LaAuN [P4/nmm] by r2SCAN => bare conduction-electron plasma energy Ep 3.97 eV, unscreened plasma energy (minimum over polarisation directions) 3.90 eV, energy of the lowest plasmon mode 12.40 eV, threshold photon energy ħω_ib for interband absorption 0.45 eV, solar absorptance of an opaque sample 62 %, visible light transmittance of a 10 nm film 46 %